Calculated properties

When thiospinel NiCo₂S₄ is calculated with r2SCAN, the density of states within about 0.4 eV of the Fermi level is 0.526 states/eV per atom. When InVO3 (space group R32) is calculated with PBE, the density of states within about 0.4 eV of the Fermi level is 0.456 states/eV per atom, the spin polarisation near the Fermi level is 97.29 %, the shear modulus (Hill average) is 60.37 GPa, the Young's modulus (Hill average) is 162.6 GPa, the elastic constant C11 is 278.6 GPa and the elastic constant C12 is 161.1 GPa. We ran PBEsol on neutral helium in an interstitial position in orthorhombic ZrO₂ (space group Pnma) (24-atom cell) and found that its calculated widest gap near the Fermi level is 4.261 eV and its calculated gap between filled and empty levels is 4.261 eV. Experimentally, undoped ZrO2 (phase not stated) has a band gap of 5.8 eV (indirect). We ran PET-OMat-S (machine-learned potential) on the (1 1 0) surface plane of tetragonal HfTi₂N₃ (space group I4/mmm) (8.7 Å film) and found that its surface energy is 1.12 J/m2. We ran HSE06@PBE on a freestanding sheet of monoclinic Ga₄Se₃S (space group Cm) (2 layers) (remark: doubtful) and found that its electron affinity is 3.42 eV. When monoclinic Cd₂SbPS₆ (space group Cm) is calculated with HSEsol, the calculated band gap is 2.23 eV. We ran LDA on tungsten incorporated on the hafnium sublattice in cubic Laves phase HfV₂ (12.5% W) and found that its density of states within about 0.4 eV of the Fermi level is 1.606 states/eV per atom. We ran PBE on molybdenum incorporated on the titanium sublattice (site 2 of 2) in monoclinic ZrTi₂H₃ (space group Pm) (1 in 8) and found that its density of states within about 0.4 eV of the Fermi level is 0.645 states/eV per atom. When chalcopyrite LiInTe₂ is calculated with PBE+D3(BJ), the shear modulus (Hill average) is 12.51 GPa, the Young's modulus (Hill average) is 32.92 GPa, the elastic constant C11 is 38.68 GPa, the elastic constant C12 is 23.46 GPa, the elastic constant C13 is 25.26 GPa and the elastic constant C33 is 43.38 GPa. When the (100) surface of Li3PS4 (space group I-42m) (5.5 Å film) is calculated with PBEsol, the ionization energy is 5.70 eV. When the (1 0 0) surface plane of tetragonal GaAl₂P₃ (space group I4̄m2) (7.8 Å film) is calculated with HSE06@PBE, the ionization energy is 6.11 eV. We ran PBEsol on monoclinic Na₂Li₂InVO₆ (space group Cm) and found that its volume is 14.4 Å³/atom. We ran PBE+D3(BJ) on a neutral S vacancy (next to 1 Mo and 2 W) in NbW2MoS8 (space group Pmm2) (24-atom cell) and found that its mean outward shift of the defect site's first shell of neighbours is -0.030 Å and its largest shift of a host atom is 0.043 Å. We ran r2SCAN on orthorhombic Ag₅PS₄ (space group Cmc2₁) and found that its formation energy is -0.16 eV/atom. When monoclinic Sn₄SSe₂Te (space group Pm) is calculated with HSE06@PBE, the calculated band gap is 0.91 eV. We ran PBE on orthorhombic NbW (space group Cmme) and found that its density of states within about 0.2 eV of the Fermi level is 0.621 states/eV per atom. When germanium incorporated on the aluminum sublattice (site 4 of 4) in trigonal Al₄TeSe₂S (space group P3m1) (under +0.75% of biaxial strain in the (0001) plane (on the ordered crystal's own axes), 1 in 16) is calculated with MACE-MPA-0+D3(BJ) (machine-learned potential), the substitution energy is 0.97 eV. When phosphorus incorporated on the sulfur sublattice (site 2 of 2) in monoclinic Li₂In₂SeS₃ (space group C2) (8.33% P) is calculated with LDA, the net spin moment of the cell is 1 μB and the largest spin moment on one atom is 0.272 μB. When the (112̄0) surface plane of trigonal Ti₃NbAl₂C₂ (space group P3m1) (6.1 Å film) is calculated with r2SCAN, the work function is 3.30 eV. We ran PBEsol on tungsten incorporated on the lithium sublattice in cubic LiNiZn₂ (space group Fm3̄m) (12.5% W) and found that its density of states within about 0.4 eV of the Fermi level is 0.448 states/eV per atom. We ran AM05 on the (110) surface of RuIrGeSi (space group P4mm) (10.3 Å film) (remark: doubtful: it includes the strain energy of another functional's geometry) and found that its surface energy is 1.41 J/m2. We ran SevenNet-0+D3(BJ) (machine-learned potential) on a neutral tin vacancy in rhombohedral ZnSnO₃ (space group R32) (40-atom cell, from the pure elements) and found that its formation energy is 9.89 eV. We ran PBEsol on the (101̄0) surface plane of rhombohedral HfZrC₂ (space group R3̄m) (5.7 Å film) and found that its surface energy is 4.05 J/m2. When a neutral Te-on-Ge antisite (next to 6 Te) in SnGe2SeTe2 (space group P3m1) (24-atom cell, from the pure elements) is calculated with SevenNet-0 (machine-learned potential) (remark: doubtful: it includes the strain energy of another functional's geometry), the formation energy is 0.77 eV.